Relaxed structures from a DFT study of As on Si's site next to Sb on Si's site in Si (Fd-3m)

They can include metastable forms and reference structures, such as a clean host or a free molecule. Learned potentials proposed many of the starting structures, and made any amorphous part.

A periodic cell (AsSbSi214), relaxed in HSE06:
216
Lattice="16.3327 0 0 0 0 16.3327 0 -16.3327 0" pbc="T T T"
Si 6.123 -15.651 0.68
Si 0.681 -15.65 0.681
Si 11.564 -15.648 0.686
Si 3.404 -12.932 0.682
Si 8.847 -12.929 0.681
Si 14.287 -12.926 0.686
Si 0.681 -10.194 0.695
Si 6.125 -10.209 0.68
Si 11.568 -10.208 0.681
Si 3.405 -7.488 0.677
Si 8.848 -7.486 0.68
Si 14.29 -7.485 0.68
Si 0.681 -4.765 0.678
Si 6.127 -4.766 0.677
Si 11.571 -4.765 0.682
Si 3.404 -2.042 0.678
Si 8.833 -2.042 0.695
Si 14.288 -2.042 0.681
Si 4.766 -14.29 2.04
Si 10.207 -14.288 2.046
Si 15.651 -14.289 2.042
Si 2.041 -11.568 2.039
Si 7.486 -11.569 2.041
Si 12.926 -11.568 2.046
Si 4.765 -8.848 2.04
Si 10.208 -8.847 2.041
Si 15.649 -8.844 2.045
Si 2.043 -6.129 2.036
Si 7.487 -6.126 2.04
Si 12.928 -6.128 2.041
Si 4.768 -3.404 2.036
Si 10.206 -3.402 2.039
Si 15.651 -3.404 2.038
Si 2.043 -0.68 2.038
Si 7.483 -0.678 2.045
Si 12.928 -0.68 2.042
Si 3.408 -15.654 3.397
Si 8.848 -15.651 3.404
Si 14.292 -15.653 3.403
Si 0.679 -12.925 3.399
Si 6.126 -12.931 3.401
Si 11.568 -12.929 3.408
Si 3.405 -10.212 3.4
Si 8.848 -10.209 3.402
Si 14.29 -10.209 3.404
Si 0.683 -7.495 3.394
Si 6.127 -7.488 3.4
Si 11.57 -7.487 3.401
Si 3.409 -4.77 3.393
Si 8.85 -4.766 3.4
Si 14.293 -4.769 3.397
Si 0.683 -2.044 3.396
Si 6.133 -2.045 3.394
Si 11.564 -2.04 3.398
Si 2.048 -14.283 4.749
Si 15.653 -6.143 4.745
Si 2.048 -3.409 4.748
Si 12.922 -3.409 4.749
Si 4.782 -0.682 4.745
Si 7.487 -14.29 4.761
Si 12.932 -14.293 4.766
Si 4.766 -11.57 4.762
Si 10.207 -11.568 4.767
Si 15.65 -11.571 4.767
Si 2.043 -8.853 4.76
Si 7.487 -8.848 4.763
Si 12.928 -8.848 4.761
Si 4.767 -6.128 4.76
Si 10.209 -6.127 4.762
Si 7.492 -3.404 4.759
Si 10.21 -0.678 4.766
Si 15.656 -0.685 4.759
Si 0.697 -15.65 6.102
Si 6.13 -15.654 6.12
Si 11.573 -15.651 6.131
Si 3.405 -12.931 6.122
Si 8.845 -12.932 6.123
Si 14.29 -12.934 6.131
Si 0.681 -10.21 6.124
Si 6.127 -10.212 6.122
Si 11.57 -10.206 6.123
Si 3.409 -7.496 6.119
Si 8.85 -7.488 6.122
Si 14.292 -7.492 6.12
Si 0.699 -4.8 6.088
Si 6.135 -4.77 6.119
Si 11.569 -4.766 6.122
Si 3.439 -2.06 6.088
Si 14.289 -2.058 6.102
Si 8.849 -2.042 6.124
Si 15.624 -3.487 7.402
Si 2.125 -0.653 7.402
Si 4.778 -14.283 7.48
Si 10.205 -14.285 7.488
Si 15.677 -14.295 7.478
Si 2.043 -11.571 7.484
Si 7.488 -11.568 7.486
Si 12.923 -11.566 7.488
Si 4.768 -8.853 7.485
Si 15.651 -8.851 7.484
Si 10.206 -8.849 7.486
Si 2.048 -6.14 7.48
Si 7.491 -6.129 7.485
Si 12.922 -6.14 7.48
Si 4.779 -3.409 7.479
Si 10.209 -3.405 7.484
Si 7.489 -0.68 7.484
Si 12.933 -0.706 7.478
Si 3.425 -15.65 8.831
Si 8.846 -15.65 8.847
Si 14.203 -15.565 8.796
Si 6.129 -12.925 8.848
Si 11.52 -12.881 8.848
Si 3.403 -10.21 8.846
Si 8.833 -10.194 8.847
Si 14.288 -10.208 8.847
Si 0.683 -7.493 8.844
Si 6.133 -7.495 8.844
Si 11.563 -7.49 8.848
Si 3.439 -4.8 8.829
Si 8.849 -4.765 8.846
Si 14.289 -4.786 8.831
Si 6.132 -2.044 8.844
Si 0.677 -12.92 8.851
Si 11.559 -2.038 8.851
Sb 0.551 -1.913 8.976
Si 2.049 -14.295 10.183
Si 7.486 -14.289 10.209
Si 12.873 -14.234 10.201
Si 4.761 -11.571 10.21
Si 15.644 -11.564 10.216
Si 10.178 -11.539 10.215
Si 2.043 -8.851 10.209
Si 7.483 -8.844 10.211
Si 12.928 -8.847 10.209
Si 4.782 -6.143 10.207
Si 10.209 -6.122 10.21
Si 15.656 -6.13 10.204
Si 2.126 -3.487 10.236
Si 7.489 -3.404 10.209
Si 12.933 -3.411 10.183
Si 4.768 -0.685 10.204
Si 10.203 -0.673 10.216
As 14.972 0 10.888
Si 6.125 -15.653 11.568
Si 11.566 -15.648 11.574
Si 3.396 -12.934 11.57
Si 8.841 -12.926 11.573
Si 14.286 -12.927 11.574
Si 0.681 -10.208 11.572
Si 6.123 -10.209 11.57
Si 11.564 -10.202 11.573
Si 3.408 -7.492 11.567
Si 8.848 -7.485 11.57
Si 14.292 -7.486 11.568
Si 0.697 -4.786 11.571
Si 6.13 -4.769 11.567
Si 11.573 -4.757 11.57
Si 3.425 -2.058 11.571
Si 8.846 -2.042 11.572
Si 0.731 -15.565 11.657
Si 14.204 -2.093 11.656
Si 4.761 -14.293 12.928
Si 10.201 -14.29 12.931
Si 2.039 -11.566 12.937
Si 7.481 -11.568 12.933
Si 12.929 -11.562 12.931
Si 4.766 -8.848 12.932
Si 10.207 -8.843 12.933
Si 15.651 -8.847 12.932
Si 2.048 -6.14 12.938
Si 7.487 -6.128 12.932
Si 12.932 -6.122 12.928
Si 4.779 -3.409 12.938
Si 10.205 -3.4 12.936
Si 15.677 -3.411 12.927
Si 2.049 -0.706 12.927
Si 7.485 -0.68 12.932
Si 15.659 -14.234 12.987
Si 12.873 -0.688 12.987
Si 3.396 -15.651 14.287
Si 8.841 -15.648 14.296
Si 14.286 -15.648 14.294
Si 0.679 -12.881 14.34
Si 6.119 -12.929 14.292
Si 11.57 -12.931 14.29
Si 3.404 -10.206 14.289
Si 8.847 -10.208 14.292
Si 14.287 -10.202 14.296
Si 0.679 -7.49 14.297
Si 6.126 -7.487 14.29
Si 11.568 -7.48 14.292
Si 3.405 -4.766 14.291
Si 8.845 -4.765 14.289
Si 14.29 -4.757 14.287
Si 0.677 -2.038 14.301
Si 6.129 -2.04 14.296
Si 11.52 -2.04 14.34
Si 2.039 -14.285 15.655
Si 7.481 -14.288 15.653
Si 12.929 -14.29 15.659
Si 4.76 -11.568 15.653
Si 10.209 -11.57 15.651
Si 15.645 -11.539 15.682
Si 2.041 -8.849 15.654
Si 7.486 -8.847 15.652
Si 12.926 -8.843 15.653
Si 4.766 -6.127 15.651
Si 10.207 -6.122 15.653
Si 15.65 -6.122 15.65
Si 2.043 -3.405 15.651
Si 7.488 -3.402 15.654
Si 12.924 -3.4 15.655
Si 4.761 -0.678 15.65
Si 10.178 -0.673 15.682
Si 15.644 -0.673 15.657

A periodic cell (AsSbSi214, charge +1, net moment 1 μB), relaxed in HSE06:
216
Lattice="16.3327 0 0 0 0 16.3327 0 -16.3327 0" pbc="T T T"
Si 11.559 -15.654 0.691
Si 0.683 -15.65 0.693
Si 6.144 -15.647 0.7
Si 3.408 -12.925 0.689
Si 8.849 -12.927 0.684
Si 14.291 -12.926 0.687
Si 0.685 -10.188 0.7
Si 6.126 -10.206 0.682
Si 11.57 -10.207 0.682
Si 3.406 -7.484 0.684
Si 8.847 -7.486 0.681
Si 14.29 -7.485 0.68
Si 0.679 -4.774 0.691
Si 6.126 -4.763 0.682
Si 11.567 -4.765 0.679
Si 3.407 -2.041 0.687
Si 8.848 -2.043 0.68
Si 14.289 -2.044 0.684
Si 4.768 -14.289 2.047
Si 10.204 -14.289 2.047
Si 15.65 -14.288 2.046
Si 2.043 -11.564 2.047
Si 7.486 -11.567 2.042
Si 12.928 -11.567 2.044
Si 4.765 -8.846 2.042
Si 10.207 -8.847 2.042
Si 15.65 -8.839 2.05
Si 2.043 -6.129 2.047
Si 7.486 -6.126 2.042
Si 12.927 -6.127 2.038
Si 4.765 -3.405 2.044
Si 10.206 -3.406 2.038
Si 15.651 -3.405 2.042
Si 2.044 -0.682 2.046
Si 7.493 -0.683 2.05
Si 12.927 -0.681 2.042
Si 3.405 -15.652 3.403
Si 8.846 -15.652 3.402
Si 14.288 -15.652 3.4
Si 0.681 -12.928 3.403
Si 6.128 -12.927 3.405
Si 11.568 -12.929 3.403
Si 3.406 -10.205 3.405
Si 8.847 -10.208 3.403
Si 14.29 -10.209 3.404
Si 0.681 -7.487 3.402
Si 6.125 -7.486 3.403
Si 11.568 -7.487 3.401
Si 3.404 -4.764 3.403
Si 8.845 -4.765 3.401
Si 14.288 -4.769 3.397
Si 0.681 -2.045 3.4
Si 6.124 -2.043 3.404
Si 11.564 -2.045 3.397
Si 2.045 -14.288 4.759
Si 7.491 -14.289 4.76
Si 12.927 -14.294 4.762
Si 4.767 -11.566 4.764
Si 10.207 -11.57 4.763
Si 15.652 -11.57 4.765
Si 12.927 -8.85 4.762
Si 2.043 -8.842 4.76
Si 7.486 -8.847 4.763
Si 4.763 -6.125 4.763
Si 10.205 -6.128 4.761
Si 15.646 -6.136 4.753
Si 2.039 -3.406 4.762
Si 7.482 -3.406 4.762
Si 12.922 -3.411 4.752
Si 4.763 -0.68 4.765
Si 10.196 -0.687 4.753
Si 15.648 -0.685 4.755
Si 0.679 -15.654 6.109
Si 6.135 -15.654 6.115
Si 11.548 -15.653 6.104
Si 3.405 -12.928 6.12
Si 8.847 -12.929 6.124
Si 14.285 -12.932 6.125
Si 0.679 -10.198 6.115
Si 6.126 -10.207 6.126
Si 11.567 -10.21 6.123
Si 3.404 -7.485 6.124
Si 8.845 -7.487 6.124
Si 14.288 -7.491 6.12
Si 0.68 -4.785 6.104
Si 6.123 -4.765 6.123
Si 11.565 -4.768 6.121
Si 3.401 -2.047 6.125
Si 8.841 -2.045 6.12
Si 14.283 -2.05 6.105
Si 15.626 -3.443 7.446
Si 12.89 -0.707 7.446
Si 4.784 -14.284 7.468
Si 10.206 -14.294 7.483
Si 15.662 -14.296 7.476
Si 7.488 -11.567 7.484
Si 12.93 -11.569 7.486
Si 2.049 -11.549 7.468
Si 10.206 -8.85 7.483
Si 4.765 -8.845 7.484
Si 15.651 -8.846 7.483
Si 2.039 -6.127 7.483
Si 7.482 -6.127 7.483
Si 12.922 -6.136 7.478
Si 4.763 -3.402 7.486
Si 10.196 -3.411 7.478
Si 2.037 -0.67 7.476
Si 7.486 -0.681 7.483
Si 3.437 -15.662 8.817
Si 8.844 -15.652 8.844
Si 14.206 -15.633 8.762
Si 0.67 -12.896 8.817
Si 6.131 -12.926 8.847
Si 11.569 -12.932 8.841
Si 3.407 -10.202 8.847
Si 8.848 -10.209 8.846
Si 14.289 -10.205 8.845
Si 0.681 -7.488 8.844
Si 6.124 -7.485 8.846
Si 11.564 -7.491 8.844
Si 3.401 -4.764 8.841
Si 8.841 -4.769 8.844
Si 14.283 -4.784 8.839
Si 0.7 -2.126 8.762
Si 6.127 -2.044 8.845
Si 11.549 -2.05 8.839
Si 2.183 -14.15 10.095
As 15.524 -0.809 10.08
Si 7.49 -14.288 10.207
Si 12.92 -14.296 10.218
Si 10.209 -11.57 10.208
Si 15.655 -11.556 10.211
Si 4.796 -11.537 10.206
Si 2.044 -8.843 10.207
Si 7.493 -8.839 10.206
Si 12.927 -8.846 10.207
Si 4.763 -6.124 10.208
Si 10.196 -6.136 10.202
Si 15.648 -6.134 10.204
Si 2.037 -3.413 10.218
Si 7.486 -3.405 10.207
Si 12.89 -3.443 10.182
Si 4.777 -0.677 10.211
Si 10.199 -0.685 10.204
Si 11.553 -15.654 11.568
Si 6.137 -15.65 11.572
Si 3.452 -12.881 11.588
Si 8.847 -12.928 11.569
Si 14.261 -12.896 11.559
Si 0.683 -10.196 11.572
Si 6.144 -10.188 11.574
Si 11.559 -10.198 11.568
Si 3.405 -7.486 11.569
Si 8.846 -7.487 11.57
Si 14.288 -7.488 11.569
Si 0.679 -4.78 11.568
Si 6.135 -4.774 11.568
Si 11.548 -4.785 11.569
Si 3.437 -2.072 11.559
Si 14.206 -2.126 11.589
Si 8.844 -2.045 11.569
Sb 0.772 -15.561 11.661
Si 4.78 -14.289 12.932
Si 10.203 -14.288 12.934
Si 2.043 -11.553 12.932
Si 7.491 -11.564 12.932
Si 12.912 -11.549 12.938
Si 4.768 -8.842 12.932
Si 10.204 -8.842 12.932
Si 15.65 -8.843 12.933
Si 2.045 -6.13 12.934
Si 7.491 -6.129 12.932
Si 12.927 -6.127 12.928
Si 4.784 -3.421 12.938
Si 10.206 -3.406 12.928
Si 15.662 -3.413 12.926
Si 7.49 -0.682 12.933
Si 12.92 -0.671 12.926
Si 15.539 -14.149 13.072
Si 2.183 -0.794 13.072
Si 8.847 -15.652 14.294
Si 14.261 -15.662 14.326
Si 3.452 -15.634 14.34
Si 0.699 -12.881 14.34
Si 6.133 -12.925 14.296
Si 11.564 -12.928 14.293
Si 3.408 -10.2 14.296
Si 8.849 -10.205 14.295
Si 14.291 -10.202 14.296
Si 0.681 -7.486 14.294
Si 6.128 -7.484 14.295
Si 11.568 -7.485 14.293
Si 3.404 -4.768 14.293
Si 8.847 -4.764 14.293
Si 14.285 -4.764 14.29
Si 0.67 -2.072 14.326
Si 6.131 -2.041 14.296
Si 11.569 -2.047 14.29
Si 2.043 -14.289 15.669
Si 7.491 -14.289 15.657
Si 12.912 -14.284 15.672
Si 4.765 -11.567 15.654
Si 10.208 -11.566 15.656
Si 15.65 -11.537 15.684
Si 2.043 -8.842 15.657
Si 7.486 -8.846 15.654
Si 12.928 -8.845 15.654
Si 4.767 -6.125 15.656
Si 10.207 -6.125 15.652
Si 15.652 -6.124 15.651
Si 2.049 -3.421 15.672
Si 7.488 -3.405 15.654
Si 12.93 -3.403 15.652
Si 4.796 -0.682 15.684
Si 10.209 -0.68 15.651
Si 15.655 -0.677 15.666

A periodic cell (AsSbSi214, charge +2), relaxed in HSE06:
216
Lattice="16.3327 0 0 0 0 16.3327 0 -16.3327 0" pbc="T T T"
Si 11.545 -15.669 0.688
Si 6.129 -15.65 0.684
Si 3.428 -12.904 0.691
Si 8.841 -12.927 0.681
Si 14.307 -12.907 0.688
Si 0.686 -10.199 0.687
Si 6.13 -10.202 0.684
Si 11.566 -10.202 0.681
Si 3.406 -7.488 0.681
Si 8.84 -7.491 0.684
Si 14.288 -7.49 0.684
Si 0.679 -4.781 0.679
Si 6.127 -4.767 0.681
Si 11.543 -4.789 0.691
Si 3.419 -2.04 0.679
Si 8.838 -2.048 0.686
Si 0.809 -15.514 0.81
Si 14.152 -2.171 0.81
Si 4.772 -14.288 2.045
Si 10.201 -14.281 2.048
Si 2.045 -11.56 2.045
Si 7.485 -11.565 2.045
Si 12.92 -11.562 2.048
Si 4.766 -8.846 2.044
Si 10.204 -8.846 2.045
Si 15.652 -8.845 2.045
Si 2.046 -6.13 2.047
Si 7.484 -6.127 2.044
Si 12.927 -6.133 2.045
Si 4.769 -3.408 2.047
Si 10.199 -3.406 2.045
Si 7.484 -0.68 2.045
Si 15.637 -14.254 2.09
Si 15.671 -3.441 2.08
Si 2.08 -0.699 2.08
Si 12.892 -0.666 2.09
Si 8.844 -15.653 3.405
Si 14.292 -15.653 3.425
Si 3.424 -15.643 3.424
Si 0.691 -12.904 3.428
Si 6.127 -12.926 3.407
Si 11.567 -12.928 3.407
Si 3.407 -10.203 3.407
Si 8.846 -10.207 3.405
Si 14.292 -10.205 3.405
Si 0.681 -7.488 3.406
Si 6.125 -7.486 3.405
Si 11.565 -7.489 3.407
Si 3.404 -4.765 3.404
Si 8.842 -4.768 3.407
Si 14.281 -4.785 3.424
Si 11.543 -2.052 3.428
Si 0.679 -2.04 3.419
Si 6.127 -2.043 3.406
Si 2.045 -14.288 4.772
Si 7.486 -14.288 4.765
Si 12.924 -14.286 4.771
Si 4.765 -11.567 4.765
Si 10.205 -11.566 4.766
Si 15.649 -11.555 4.777
Si 2.044 -8.845 4.766
Si 7.485 -8.846 4.765
Si 12.927 -8.847 4.765
Si 4.765 -6.126 4.765
Si 10.205 -6.126 4.765
Si 15.655 -6.136 4.775
Si 2.046 -3.408 4.769
Si 7.484 -3.405 4.766
Si 12.927 -3.406 4.772
Si 4.775 -0.684 4.775
Si 10.194 -0.678 4.777
Si 15.653 -0.682 4.779
Si 11.565 -15.652 6.127
Si 0.684 -15.65 6.129
Si 6.13 -15.649 6.13
Si 3.407 -12.926 6.128
Si 8.845 -12.928 6.125
Si 14.29 -12.926 6.127
Si 0.683 -10.202 6.13
Si 6.125 -10.206 6.125
Si 11.566 -10.207 6.125
Si 3.405 -7.486 6.125
Si 8.845 -7.486 6.125
Si 14.288 -7.491 6.13
Si 0.681 -4.767 6.127
Si 6.125 -4.766 6.125
Si 11.565 -4.768 6.128
Si 3.406 -2.043 6.127
Si 8.84 -2.045 6.13
Si 14.288 -2.045 6.129
Si 4.765 -14.288 7.486
Si 10.204 -14.289 7.484
Si 15.653 -14.287 7.483
Si 2.045 -11.565 7.485
Si 7.485 -11.567 7.485
Si 12.928 -11.566 7.484
Si 4.765 -8.846 7.485
Si 10.206 -8.846 7.485
Si 15.652 -8.847 7.486
Si 2.044 -6.127 7.484
Si 7.485 -6.126 7.485
Si 12.927 -6.126 7.486
Si 4.766 -3.405 7.484
Si 10.204 -3.406 7.485
Si 15.652 -3.406 7.484
Si 2.045 -0.68 7.484
Si 7.486 -0.681 7.486
Si 12.926 -0.682 7.483
Si 3.405 -15.653 8.844
Si 8.842 -15.648 8.842
Si 14.288 -15.65 8.834
Si 0.681 -12.927 8.841
Si 6.125 -12.928 8.845
Si 11.562 -12.923 8.84
Si 3.405 -10.207 8.846
Si 8.844 -10.206 8.845
Si 14.287 -10.203 8.842
Si 0.683 -7.491 8.84
Si 6.125 -7.487 8.845
Si 11.566 -7.486 8.845
Si 3.407 -4.768 8.842
Si 8.846 -4.766 8.846
Si 14.292 -4.766 8.844
Si 0.686 -2.048 8.838
Si 6.13 -2.045 8.841
Si 11.566 -2.042 8.841
Si 2.048 -14.281 10.201
Si 7.484 -14.289 10.205
Si 12.927 -14.289 10.189
Si 4.766 -11.566 10.205
Si 10.205 -11.566 10.205
Si 15.66 -11.556 10.195
Si 2.045 -8.846 10.204
Si 7.485 -8.846 10.206
Si 12.928 -8.845 10.205
Si 4.765 -6.127 10.206
Si 10.205 -6.127 10.205
Si 15.649 -6.138 10.194
Si 2.045 -3.407 10.199
Si 7.485 -3.406 10.204
Si 12.92 -3.409 10.201
Si 4.777 -0.678 10.194
Si 10.194 -0.689 10.195
Si 15.652 -0.681 10.185
Si 0.688 -15.669 11.546
Si 11.539 -15.629 11.539
Si 14.267 -12.901 11.539
Si 0.691 -4.789 11.543
Si 3.428 -2.052 11.543
Si 14.307 -2.049 11.546
Si 6.127 -15.652 11.565
Si 3.407 -12.928 11.567
Si 8.84 -12.923 11.562
Si 0.681 -10.202 11.566
Si 6.125 -10.207 11.566
Si 11.562 -10.201 11.562
Si 3.407 -7.489 11.565
Si 8.845 -7.486 11.566
Si 14.29 -7.488 11.565
Si 6.127 -4.768 11.565
Si 11.567 -4.768 11.567
Si 8.841 -2.042 11.566
Si 4.771 -14.286 12.925
Si 10.189 -14.289 12.928
Si 15.704 -14.218 12.857
Si 2.048 -11.562 12.92
Si 7.484 -11.566 12.928
Si 12.927 -11.55 12.928
Si 4.765 -8.847 12.927
Si 10.204 -8.845 12.928
Si 15.653 -8.844 12.926
Si 2.045 -6.133 12.927
Si 7.486 -6.126 12.927
Si 12.924 -6.133 12.925
Si 15.637 -3.451 12.893
Si 4.772 -3.406 12.927
Si 10.201 -3.409 12.92
Si 2.09 -0.666 12.893
Si 7.482 -0.682 12.926
Si 12.857 -0.732 12.857
As 14.188 -15.549 14.188
Si 0.809 -2.171 14.153
Si 3.425 -15.653 14.292
Si 8.834 -15.65 14.289
Si 0.688 -12.907 14.308
Si 6.127 -12.926 14.291
Si 11.539 -12.901 14.268
Si 3.405 -10.205 14.292
Si 8.842 -10.203 14.287
Si 14.288 -10.195 14.289
Si 0.684 -7.49 14.288
Si 6.13 -7.491 14.288
Si 11.565 -7.488 14.29
Si 3.424 -4.785 14.281
Si 8.844 -4.766 14.292
Si 14.292 -4.786 14.292
Si 6.129 -2.046 14.288
Si 11.545 -2.049 14.308
Si 2.09 -14.254 15.637
Si 4.777 -11.556 15.65
Si 10.194 -6.138 15.649
Si 12.892 -3.451 15.637
Si 7.482 -14.287 15.653
Si 12.857 -14.218 15.704
Si 10.194 -11.556 15.66
Si 15.652 -11.546 15.652
Si 2.045 -8.845 15.652
Si 7.486 -8.847 15.653
Si 12.926 -8.844 15.653
Si 4.775 -6.136 15.655
Si 15.653 -6.14 15.653
Si 2.08 -3.441 15.671
Si 7.484 -3.406 15.652
Si 4.778 -0.682 15.653
Si 10.184 -0.681 15.652
Sb 15.698 -0.727 15.698

A periodic cell (AsSbSi214, charge +2), relaxed in HSE06:
216
Lattice="16.3327 0 0 0 0 16.3327 0 -16.3327 0" pbc="T T T"
Si 0.682 -15.651 0.695
Si 11.556 -15.655 0.693
Si 6.137 -15.649 0.692
Si 3.408 -12.925 0.686
Si 8.846 -12.927 0.683
Si 14.288 -12.927 0.688
Si 0.684 -10.196 0.692
Si 6.126 -10.206 0.681
Si 11.567 -10.206 0.682
Si 3.405 -7.487 0.683
Si 8.847 -7.486 0.682
Si 14.288 -7.485 0.682
Si 0.678 -4.777 0.693
Si 6.127 -4.766 0.682
Si 11.567 -4.766 0.683
Si 3.406 -2.044 0.688
Si 8.848 -2.044 0.682
Si 14.286 -2.047 0.688
Si 4.767 -14.29 2.043
Si 10.202 -14.288 2.047
Si 15.65 -14.287 2.046
Si 2.043 -11.565 2.043
Si 7.486 -11.567 2.041
Si 12.926 -11.565 2.044
Si 4.766 -8.847 2.041
Si 10.207 -8.846 2.042
Si 15.65 -8.842 2.047
Si 2.045 -6.131 2.046
Si 7.487 -6.126 2.042
Si 12.928 -6.126 2.041
Si 4.768 -3.407 2.044
Si 10.207 -3.405 2.041
Si 15.652 -3.407 2.044
Si 2.046 -0.683 2.046
Si 7.491 -0.683 2.046
Si 12.926 -0.681 2.044
Si 3.407 -15.652 3.401
Si 8.848 -15.651 3.403
Si 14.287 -15.651 3.399
Si 0.681 -12.926 3.401
Si 6.127 -12.927 3.401
Si 11.566 -12.926 3.402
Si 3.405 -10.205 3.401
Si 8.847 -10.206 3.402
Si 14.288 -10.206 3.403
Si 0.681 -7.485 3.403
Si 6.126 -7.486 3.402
Si 11.567 -7.486 3.402
Si 3.406 -4.767 3.402
Si 8.847 -4.765 3.402
Si 14.289 -4.767 3.401
Si 0.682 -2.045 3.399
Si 6.126 -2.044 3.403
Si 11.566 -2.043 3.401
Si 2.048 -14.285 4.754
Si 7.492 -14.288 4.757
Si 12.927 -14.29 4.758
Si 4.768 -11.564 4.759
Si 10.207 -11.566 4.762
Si 15.653 -11.566 4.761
Si 2.045 -8.841 4.757
Si 7.487 -8.846 4.762
Si 12.928 -8.847 4.762
Si 4.766 -6.126 4.762
Si 10.206 -6.127 4.761
Si 15.648 -6.129 4.759
Si 2.043 -3.405 4.758
Si 7.486 -3.405 4.762
Si 12.923 -3.409 4.756
Si 4.767 -0.679 4.761
Si 10.204 -0.684 4.759
Si 15.65 -0.683 4.751
Si 0.681 -15.652 6.101
Si 6.139 -15.655 6.111
Si 11.556 -15.644 6.111
Si 3.407 -12.926 6.115
Si 8.847 -12.926 6.121
Si 14.282 -12.924 6.118
Si 0.678 -10.194 6.111
Si 6.127 -10.206 6.122
Si 11.567 -10.205 6.122
Si 3.406 -7.486 6.121
Si 8.847 -7.486 6.123
Si 14.289 -7.487 6.121
Si 0.689 -4.776 6.112
Si 6.127 -4.766 6.122
Si 11.566 -4.766 6.121
Si 3.409 -2.051 6.118
Si 8.845 -2.044 6.121
Si 14.289 -2.044 6.106
Si 4.79 -14.28 7.459
Si 10.203 -14.29 7.482
Si 15.669 -14.283 7.463
Si 7.489 -11.565 7.481
Si 12.929 -11.564 7.484
Si 2.052 -11.543 7.459
Si 4.768 -8.844 7.481
Si 10.207 -8.846 7.483
Si 15.652 -8.844 7.481
Si 2.043 -6.13 7.482
Si 7.486 -6.126 7.483
Si 12.923 -6.131 7.478
Si 4.769 -3.404 7.484
Si 10.201 -3.409 7.478
Si 15.629 -3.432 7.456
Si 2.05 -0.664 7.462
Si 7.489 -0.681 7.481
Si 12.901 -0.704 7.456
Si 3.451 -15.667 8.809
Si 8.844 -15.651 8.842
Si 14.219 -15.601 8.774
Si 0.666 -12.881 8.809
Si 6.133 -12.927 8.843
Si 11.562 -12.924 8.837
Si 3.406 -10.2 8.844
Si 8.848 -10.206 8.843
Si 14.286 -10.2 8.841
Si 0.682 -7.489 8.842
Si 6.127 -7.485 8.843
Si 11.566 -7.487 8.844
Si 3.409 -4.771 8.837
Si 8.846 -4.767 8.844
Si 14.289 -4.782 8.844
Si 0.732 -2.114 8.774
Si 6.133 -2.047 8.841
Si 11.551 -2.044 8.844
Si 2.172 -14.161 10.069
As 15.55 -0.784 10.105
Si 7.491 -14.287 10.205
Si 12.907 -14.283 10.224
Si 10.205 -11.566 10.209
Si 4.786 -11.547 10.198
Si 15.654 -11.547 10.209
Si 2.046 -8.842 10.205
Si 7.491 -8.842 10.205
Si 12.926 -8.844 10.207
Si 4.767 -6.127 10.209
Si 10.204 -6.129 10.203
Si 15.65 -6.137 10.205
Si 2.05 -3.426 10.224
Si 7.489 -3.407 10.207
Si 12.901 -3.432 10.184
Si 4.786 -0.679 10.209
Si 10.196 -0.683 10.205
Si 6.14 -15.651 11.57
Si 11.546 -15.652 11.569
Sb 0.727 -15.605 11.615
Si 3.441 -12.891 11.588
Si 8.846 -12.926 11.568
Si 14.254 -12.882 11.554
Si 0.682 -10.193 11.57
Si 6.137 -10.196 11.572
Si 11.556 -10.194 11.566
Si 3.407 -7.487 11.568
Si 8.848 -7.485 11.569
Si 14.287 -7.489 11.57
Si 0.681 -4.787 11.569
Si 6.138 -4.777 11.566
Si 11.556 -4.776 11.577
Si 3.451 -2.079 11.554
Si 14.218 -2.115 11.621
Si 8.844 -2.045 11.57
Si 4.781 -14.292 12.928
Si 10.199 -14.285 12.936
Si 2.04 -11.552 12.928
Si 7.488 -11.565 12.931
Si 12.904 -11.543 12.94
Si 4.767 -8.845 12.931
Si 10.202 -8.841 12.933
Si 15.65 -8.842 12.934
Si 2.048 -6.134 12.936
Si 7.491 -6.131 12.933
Si 12.927 -6.13 12.931
Si 4.79 -3.428 12.94
Si 10.202 -3.405 12.931
Si 15.669 -3.426 12.938
Si 7.491 -0.683 12.934
Si 12.907 -0.664 12.938
Si 15.514 -14.162 13.059
Si 2.171 -0.818 13.059
Si 8.846 -15.652 14.295
Si 14.254 -15.667 14.339
Si 3.441 -15.633 14.329
Si 0.7 -12.892 14.329
Si 6.13 -12.925 14.296
Si 11.56 -12.926 14.295
Si 3.408 -10.202 14.296
Si 8.846 -10.205 14.293
Si 14.288 -10.2 14.294
Si 0.681 -7.487 14.295
Si 6.127 -7.487 14.293
Si 11.566 -7.486 14.294
Si 3.407 -4.773 14.295
Si 8.846 -4.767 14.294
Si 14.281 -4.771 14.297
Si 0.666 -2.079 14.339
Si 11.562 -2.051 14.297
Si 6.133 -2.045 14.294
Si 2.041 -14.292 15.669
Si 7.488 -14.29 15.655
Si 12.904 -14.28 15.677
Si 4.766 -11.567 15.654
Si 10.204 -11.564 15.656
Si 15.643 -11.547 15.673
Si 2.043 -8.845 15.655
Si 7.486 -8.847 15.654
Si 12.926 -8.844 15.656
Si 4.768 -6.129 15.656
Si 10.207 -6.126 15.654
Si 15.653 -6.128 15.655
Si 2.052 -3.428 15.677
Si 7.489 -3.407 15.656
Si 12.929 -3.404 15.656
Si 4.786 -0.69 15.674
Si 10.205 -0.679 15.655
Si 15.653 -0.679 15.674
